First-principles data

We ran DFT-r2SCAN on tetragonal AlMgBa(001) surface in P4/nmm and found that its surface energy is 0.28 J/m².

We ran r2SCAN+rVV10 on hexagonal ordered GeTe0.25Se0.75 in P63mc (elements: metals) and found that its energy of the cheapest swap of two unlike atoms is 1.70 eV.

We ran r2SCAN+D4 on Bi4Ge2Te5 in R-3m and found that its volume is 32.1 Å³ per atom.

When hexagonal Ti3NaSb5 in P6/mmm is calculated with r2SCAN+rVV10, the density is 5.36 g/cm³, the energy above competing phases is 140 meV/atom, the cohesive energy is 3.69 eV/atom and the states at Fermi level is 0.51 per eV per atom.

We ran DFT-r2SCAN on tetragonal CoNiN(101) surface in P4/mmm and found that its surface energy is 1.51 J/m².

When ScTi3Sn7SbO16 in C2/m is calculated with DFT-PBEsol, the bulk modulus is 62 GPa.

When monoclinic Ga7Se10 in C2 is calculated with DFT-HSE06, the computed band gap is 2.38 eV.

When TlTaO3 in Pm-3m is calculated with DFT-r2SCAN, the computed band gap is 0.94 eV.

We ran r2SCAN+U on tetragonal Co2Y2CaSi3O12 in I41/acd and found that its computed least direct gap is 3.40 eV and its computed band gap with spin-orbit coupling is 3.40 eV.

When monoclinic CaP2O6N2H6 in P21/c is calculated with r2SCAN+rVV10, the shear modulus is 30 GPa and the Young's modulus is 74 GPa.

When monoclinic In5Tl3S8 in Cc is calculated with DD-RSH-CAM with spin-orbit coupling, the computed excess of the least direct gap over the band gap by DD-RSH-CAM is 0.00 eV.

We ran DFT-r2SCAN on triclinic K5Mn2O12 in P-1 and found that its shear modulus is 11 GPa and its Young's modulus is 28 GPa.

When orthorhombic CoNi3La8O16 in Pmma is calculated with r2SCAN+U, the shear modulus is 50 GPa and the Young's modulus is 133 GPa.

We ran r2SCAN+rVV10 on tetragonal HgBaSe2 in I4/mcm and found that its bulk modulus is 33 GPa.

We ran RPBE on the (100) surface of Ni3Ge2Si in P21/c (remark: on (100), next to Ni) and found that its barrier to splitting gaseous H2 in RPBE is 0.67 eV and its transition-state energy for splitting H2 in RPBE is 0.67 eV.

When AlSb is calculated with HSEsol, the magnetic moment is 0.00 μB per atom.

We ran DFT-r2SCAN on AlB2-type VB2(10-11) surface and found that its surface energy is 2.15 J/m².

We ran r2SCAN+rVV10 on rhombohedral BiAgO2 in R-3m and found that its shear modulus is 17 GPa and its Young's modulus is 47 GPa.

When tetragonal Mg3SiO in P4/mbm is calculated with r2SCAN+rVV10, the formation energy is -1.14 eV per atom.

When ordered spinel Mn3NiLi2O8(100) surface (on: anion) is calculated with DFT-r2SCAN, the adsorption energy of H on an anion is -1.15 eV.

We ran DFT-r2SCAN on a neutral Ca vacancy in SrCa2B12O21 in Pm (Ca-rich) and found that its formation energy is 11.21 eV.

We ran the filling of voids (r2SCAN+rVV10) on monoclinic SnCdLiNaS4 in Pc (element: H) and found that its H atoms taken up per formula unit is 1.

When triclinic Mo3Rb7O13 in P-1 is calculated with r2SCAN+U, the bulk modulus is 22 GPa.

We ran DFT-r2SCAN on rhombohedral CdCa3SrO5 in R3m and found that its density is 4.67 g/cm³, its energy above competing phases is 22 meV/atom and its cohesive energy is 5.10 eV/atom.

When HfSnO4 in P2/c is calculated with DFT-HSE06, the formation energy is -2.63 eV per atom.

When monoclinic Hf16Li8N21 in C2/m is calculated with DFT-r2SCAN, the volume is 10.9 Å³ per atom.

When monoclinic BiCa4I5 in C2/m is calculated with r2SCAN+rVV10, the bulk modulus is 20 GPa.

When rhombohedral In2Nb7C6 in R-3m is calculated with DFT-r2SCAN, the shear modulus is 126 GPa and the Young's modulus is 317 GPa.

We ran r2SCAN+rVV10 on orthorhombic Zn2PI in Pna21 and found that its density is 4.73 g/cm³, its energy above competing phases is -6 meV/atom and its cohesive energy is 2.52 eV/atom.

When orthorhombic KB4P5 in P2221 is calculated with DFT-r2SCAN, the density is 2.77 g/cm³, the energy above competing phases is 77 meV/atom and the cohesive energy is 4.67 eV/atom.

We ran HSE06+D3 on triclinic Sn2AlLiS4 in P-1 and found that its formation energy is -0.92 eV per atom.

We ran DFT-r2SCAN on tetragonal WTaSi4(101) surface in P4/mmm and found that its surface energy is 2.25 J/m².